First-principles data

When the reactant complex of the gas-phase reaction Si(CH3)2(N(CH3)2)2 + Si(OH)(OSiH3)3 → Si(OH)(CH3)2(N(CH3)2) + Si(OSiH3)3(N(CH3)2) (singlet; second reactant: a molecular model of a lone silanol; surface modeled: silica) is calculated with ωB97X-D3(BJ), the scissile Si–N bond distance is 1.77 Å, the Mayer bond order (MBO) of the Si–N bond cleaved during the reaction is 0.91, the scissile Si–O bond distance is 1.61 Å, the Mayer bond order (MBO) of the Si–O bond cleaved during the reaction is 1.32, the Si-O internuclear distance for the bond formed in going from reactants to products is 3.55 Å and the Mayer bond order of the Si–O bond formed in the reaction is 0.04.

When the fourth transition state in the aqueous cleavage of the Si-N bond of Si(NH2)3-NHBH2 (a cluster model of SiBN) by acid hydrolysis with H3O⁺ (3 further explicit waters, etchant at 1 mol/L, associative path; at this point: Si-N breaks and 3 H transfers) is calculated with B3LYP-D4/C-PCM, the Si–N_LG distance (LG: leaving group) is 2.113 Å and the imaginary frequency (absolute value) is 758 cm^-1.

We ran B3LYP-D4/C-PCM on the second reaction intermediate for Si–N bond cleavage by HF in the silicon nitride cluster model Si(NHSiH3)2(NH2)-NHSiH3 in aqueous solution (3 further explicit waters, etchant at 1 mol/L, associative path; at this point: adduct) and found that its Si–N_LG distance (LG: leaving group) is 2.042 Å, its Si–F distance to the incoming group is 1.735 Å and its angle between the newly formed bond and the leaving-group bond is 180 °.

When the Si(OH)3-N(SiH3)2 cluster model of silicon nitride at the third transition state of Si–N cleavage by HF2⁻(aq) (3 further explicit waters, etchant at 1 mol/L, associative path; at this point: Si-N breaks) is calculated with B3LYP-D4/C-PCM, the Si–N_LG distance (LG: leaving group) is 2.384 Å and the imaginary frequency (absolute value) is 189 cm^-1.

We ran B3LYP-D4/C-PCM on the second transition state in the aqueous cleavage of the Si-N bond of Si(NH2)3-N(SiH3)2 (a cluster model of silicon nitride) by water (helped by NH4⁺) (3 further explicit waters, etchant at 1 mol/L, associative path; at this point: H transfer) and found that its Si–N_LG distance (LG: leaving group) is 1.776 Å and its imaginary frequency (absolute value) is 713 cm^-1.

When the first intermediate in the aqueous cleavage of the Si-N bond of Si(OH)2F-NHSiH3 (a cluster model of silicon nitride) by F⁻ (3 further explicit waters, etchant at 1 mol/L, associative path; at this point: adduct) is calculated with B3LYP-D4/C-PCM, the Si–N_LG distance (LG: leaving group) is 1.729 Å.

We ran B3LYP-D4/C-PCM on the second transition state in the aqueous cleavage of the Si-N bond of Si(NH2)-NH at a corner of the cage Si4(NH)6, whose other corners bear H (a cluster model of silicon nitride) by OH⁻ (3 further explicit waters, etchant at 1 mol/L, associative path; at this point: Si-N breaks and H transfer) and found that its Si–N_LG distance (LG: leaving group) is 2.011 Å and its imaginary frequency (absolute value) is 1098 cm^-1.

We ran B3LYP-D4/C-PCM on the fifth transition state in the aqueous cleavage of the Si-N bond of Si(NH2)3-N(SiH3)2 (a cluster model of silicon nitride) by H2SO4 (3 further explicit waters, etchant at 1 mol/L, its parts already together, associative path; at this point: 2 H transfers) and found that its Si–N_LG distance (LG: leaving group) is 1.993 Å and its imaginary frequency (absolute value) is 956 cm^-1.

We ran B3LYP-D4/C-PCM on intermediate IM2 in the Si-N bond-breaking reaction of OH⁻(aq) with the SiCN model cluster Si(NH2)3-N(CH3)2 (3 further explicit waters, etchant at 1 mol/L, associative path; at this point: adduct) and found that its Si–N_LG distance (LG: leaving group) is 2.170 Å, its Si–O distance to the incoming group is 1.755 Å and its angle between the newly formed bond and the leaving-group bond is 178 °.

We ran B3LYP-D4/C-PCM on the fourth intermediate in the aqueous cleavage of the Si-N bond of Si(NH2)3-NHSiH3 (a cluster model of silicon nitride) by water (helped by H3PO4) (3 further explicit waters, etchant at 1 mol/L, associative path; at this point: adduct) and found that its Si–N_LG distance (LG: leaving group) is 1.854 Å, its Si–O distance to the incoming group is 1.637 Å and its angle between the newly formed bond and the leaving-group bond is 110 °.

When the third intermediate in the aqueous cleavage of the Si-N bond of Si(NH2)3-NHSi(NH2)3 (a cluster model of silicon nitride) by acid hydrolysis with H3O⁺ (3 further explicit waters, etchant at 1 mol/L, associative path; at this point: adduct) is calculated with B3LYP-D4/C-PCM, the Si–N_LG distance (LG: leaving group) is 1.735 Å, the Si–O distance to the incoming group is 1.674 Å and the angle between the newly formed bond and the leaving-group bond is 118 °.

We ran B3LYP-D4/C-PCM on the third transition state in the aqueous cleavage of the Si-N bond of Si(NHSiH3)2(OH)-NHSiH3 (a cluster model of silicon nitride) by HF with H3PO4 (3 further explicit waters, etchant at 1 mol/L, its parts already together, associative path; at this point: Si-F forms and 2 H transfers) and found that its Si–N_LG distance (LG: leaving group) is 1.968 Å, its imaginary frequency (absolute value) is 70 cm^-1, its Si···F distance for the bond being formed is 2.570 Å and its forming bond–leaving group bond angle is 77 °.

When the first transition state in the aqueous cleavage of the Si-N bond of Si(SiH3)(NH2)2-NHSiH3 (a cluster model of silicon-rich nitride) by F⁻ (3 further explicit waters, etchant at 1 mol/L, associative path; at this point: Si-F forms) is calculated with B3LYP-D4/C-PCM, the Si–N_LG distance (LG: leaving group) is 1.763 Å, the imaginary frequency (absolute value) is 88 cm^-1, the Si···F distance for the bond being formed is 2.371 Å and the forming bond–leaving group bond angle is 177 °.

When the first transition state in the aqueous cleavage of the Si-N bond of Si(NH2)2(OH)-NHSiH3 (a cluster model of silicon nitride) by water (helped by HF) (3 further explicit waters, etchant at 1 mol/L, associative path; at this point: Si-O forms) is calculated with B3LYP-D4/C-PCM, the Si–N_LG distance (LG: leaving group) is 1.709 Å, the imaginary frequency (absolute value) is 104 cm^-1, the Si···O distance for the bond being formed is 2.467 Å and the forming bond–leaving group bond angle is 85 °.

We ran B3LYP-D4/C-PCM on the third intermediate in the aqueous cleavage of the Si-N bond of Si(NH2)2F-NH2 (a cluster model of silicon nitride) by water (helped by H3PO4) (3 further explicit waters, etchant at 1 mol/L, associative path; at this point: adduct) and found that its Si–N_LG distance (LG: leaving group) is 1.955 Å, its Si–O distance to the incoming group is 1.639 Å and its angle between the newly formed bond and the leaving-group bond is 88 °.

When the second intermediate in the aqueous cleavage of the Si-N bond of SiF3-NHSiH3 (a cluster model of silicon nitride) by NH2OH (by its O) (3 further explicit waters, etchant at 1 mol/L, associative path; at this point: adduct) is calculated with B3LYP-D4/C-PCM, the Si–N_LG distance (LG: leaving group) is 1.710 Å, the Si–O distance to the incoming group is 1.732 Å and the angle between the newly formed bond and the leaving-group bond is 124 °.

We ran B3LYP-D4/C-PCM on the second intermediate in the aqueous cleavage of the Si-N bond of Si(NH2)-NH at a corner of the cage Si4(NH)6, whose other corners bear H (a cluster model of silicon nitride) by HF2⁻ (3 further explicit waters, etchant at 1 mol/L, associative path; at this point: adduct) and found that its Si–N_LG distance (LG: leaving group) is 2.124 Å, its Si–F distance to the incoming group is 1.718 Å and its angle between the newly formed bond and the leaving-group bond is 174 °.

We ran B3LYP-D4/C-PCM on the first intermediate in the aqueous cleavage of the Si-N bond of SiF3-N(SiH3)2 (a cluster model of silicon nitride) by acid hydrolysis with H3O⁺ (3 further explicit waters, etchant at 1 mol/L, associative path; at this point: adduct) and found that its Si–N_LG distance (LG: leaving group) is 1.712 Å, its Si–O distance to the incoming group is 1.941 Å and its angle between the newly formed bond and the leaving-group bond is 89 °.

When the intermediate in the aqueous cleavage of the Si-N bond of SiH(OH)2-NHSiH3 (a cluster model of silicon nitride) by acid hydrolysis with H3O⁺ (3 further explicit waters, etchant at 1 mol/L, associative path; at this point: adduct) is calculated with B3LYP-D4/C-PCM, the Si–N_LG distance (LG: leaving group) is 1.967 Å.

When the first transition state in the aqueous cleavage of the Si-N bond of Si(OH)2-NH in the ring Si(OH)2NH(SiH2NH)3 (a cluster model of silicon nitride) by HF2⁻ (3 further explicit waters, etchant at 1 mol/L, associative path; at this point: Si-F forms) is calculated with B3LYP-D4/C-PCM, the Si–N_LG distance (LG: leaving group) is 1.716 Å, the imaginary frequency (absolute value) is 53 cm^-1, the Si···F distance for the bond being formed is 2.303 Å and the forming bond–leaving group bond angle is 77 °.

We ran B3LYP-D4/C-PCM on the intermediate in the aqueous cleavage of the Si-N bond of Si(NH2)3-NH2 (a cluster model of silicon nitride) by NH2OH (by its O) (3 further explicit waters, etchant at 1 mol/L, associative path; at this point: adduct) and found that its Si–N_LG distance (LG: leaving group) is 2.079 Å, its Si–O distance to the incoming group is 1.762 Å and its angle between the newly formed bond and the leaving-group bond is 176 °.

We ran B3LYP-D4/C-PCM on the second intermediate in the aqueous cleavage of the Si-N bond of Si(NH2)2-NH in the ring Si(NH2)2NH(SiH2NH)2 (a cluster model of silicon nitride) by water (3 further explicit waters, in pure water, associative path; at this point: adduct) and found that its Si–N_LG distance (LG: leaving group) is 2.036 Å, its Si–O distance to the incoming group is 1.643 Å and its angle between the newly formed bond and the leaving-group bond is 92 °.

We ran B3LYP-D4/C-PCM on the fourth intermediate in the aqueous cleavage of the Si-N bond of Si(NH2)2F-NHSiH3 (a cluster model of silicon nitride) by H3PO4 (6 further explicit waters, etchant at 1 mol/L, associative path; at this point: adduct) and found that its Si–N_LG distance (LG: leaving group) is 1.940 Å.

When the second activated complex formed as F⁻ breaks the Si–N bond of Si(NH2)3-N(CH3)SiH3 (a cluster mimicking SiCN) in aqueous solution (3 further explicit waters, etchant at 1 mol/L, associative path; at this point: H transfer) is calculated with B3LYP-D4/C-PCM, the Si–N_LG distance (LG: leaving group) is 1.985 Å and the imaginary frequency (absolute value) is 981 cm^-1.

We ran B3LYP-D4/C-PCM on the second transition state in the aqueous cleavage of the Si-N bond of Si(OH)3-N(SiH3)2 (a cluster model of silicon nitride) by OH⁻ (3 further explicit waters, etchant at 1 mol/L, associative path; at this point: Si-N breaks and H transfer) and found that its Si–N_LG distance (LG: leaving group) is 2.429 Å and its imaginary frequency (absolute value) is 209 cm^-1.

We ran B3LYP-D4/C-PCM on the third transition state in the aqueous cleavage of the Si-N bond of Si(CH3)2(NH2)-NHSiH3 (a cluster model of SiCN) by acid hydrolysis with H3O⁺ (3 further explicit waters, etchant at 1 mol/L, associative path; at this point: Si-N breaks) and found that its Si–N_LG distance (LG: leaving group) is 2.994 Å and its imaginary frequency (absolute value) is 69 cm^-1.

When the fourth intermediate in the aqueous cleavage of the Si-N bond of Si(NHSiH3)(NH2)2-NHSiH3 (a cluster model of silicon nitride) by HF with H3O⁺ (3 further explicit waters, etchant at 1 mol/L, its parts already together, associative path; at this point: adduct) is calculated with B3LYP-D4/C-PCM, the Si–N_LG distance (LG: leaving group) is 1.982 Å.

When the third intermediate in the aqueous cleavage of the Si-N bond of Si(NH2)3-NHSi(NH2)3 (a cluster model of silicon nitride) by HF2⁻ (3 further explicit waters, etchant at 1 mol/L, associative path; at this point: adduct) is calculated with B3LYP-D4/C-PCM, the Si–N_LG distance (LG: leaving group) is 2.047 Å, the Si–F distance to the incoming group is 1.729 Å and the angle between the newly formed bond and the leaving-group bond is 177 °.

We ran B3LYP-D4/C-PCM on IM2 along the aqueous-phase pathway for Si–N bond breaking by the HF2⁻ anion in the Si(NH2)3-NHSi(NH2)3 cluster model of silicon nitride (3 further explicit waters, etchant at 1 mol/L, associative path; at this point: adduct) and found that its Si–N_LG distance (LG: leaving group) is 1.850 Å, its Si–F distance to the incoming group is 1.708 Å and its angle between the newly formed bond and the leaving-group bond is 91 °.

When the transition state of the gas-phase reaction Si(CH3)2(N(CH3)2)2 + HOSiH2OSiH2OH → Si(CH3)2(N(CH3)2)(OSiH2OSiH2OH) + HN(CH3)2 (singlet path; path: proton relay through the neighboring OH; second reactant: a molecular model of a pair of neighbouring silanols; surface modeled: silica) is calculated with ωB97X-D3(BJ), the breaking Si–N bond length is 1.88 Å, the Si-N Mayer bond order (breaking bond) is 0.81, the H-O distance (shorter breaking bond) is 1.01 Å, the H-O Mayer bond order (shorter breaking bond) is 0.80, the H-O distance (longer breaking bond) is 1.35 Å and the H-O Mayer bond order (longer breaking bond) is 0.41.

When the solute Si(NH2)3-NHSi(CH3)3 in liquid H2O (before any attack on the bond shown by the dash) is calculated with B3LYP-D4/C-PCM, the Si–N_LG distance (LG: leaving group) is 1.723 Å.

We ran B3LYP-D4/C-PCM on the first transition state in the aqueous cleavage of the Si-N bond of Si(NHSiH3)2(OH)-NHSiH3 (a cluster model of silicon nitride) by water (helped by F⁻) (3 further explicit waters, etchant at 1 mol/L, associative path; at this point: Si-O forms and H transfer) and found that its Si–N_LG distance (LG: leaving group) is 1.745 Å, its imaginary frequency (absolute value) is 100 cm^-1, its Si···O distance for the bond being formed is 2.256 Å and its forming bond–leaving group bond angle is 81 °.